DFT results

| Crystal | Symmetry | Theory | Result |
|---|---|---|---|
| B2 HfPt | Pm-3m | MACE-MPA-0 (machine-learned potential) | aggregate compressional wave velocity V_P 3.575 km/s; polycrystalline shear wave velocity 1.385 km/s; θ_D from elastic constants 176.7 K |
| Si9Ge3N16 | P1 | PBE | frequency of the lowest Γ-point optical mode (negative values denote imaginary frequencies) 151.5 cm^-1; one-third of the trace of the high-frequency dielectric tensor 4.514; orientationally averaged refractive index in the long-wavelength limit 2.125 |